DFT results

Task: estimate the BEEF-vdW on rescaled rev-vdW-DF2 geometries result for an atomic H overlayer on stepped Ru(10$\bar{1}$5) (9.9 H atoms per nm²) (remark: the same calculation in rev-vdW-DF2 missed its lab check on pure metals).
Answer: mean adsorption energy per H atom (H taken from gaseous ½ H2, negative if exothermic) -0.39 eV

Task: estimate the r2SCAN+rVV10 on rescaled rev-vdW-DF2 geometries result for a layer of atomic H on the Mo(100) surface (15.1 H atoms per nm²) (remark: the same calculation in rev-vdW-DF2 missed its lab check on pure metals).
Answer: mean adsorption energy per H atom (H taken from gaseous ½ H2, negative if exothermic) -0.69 eV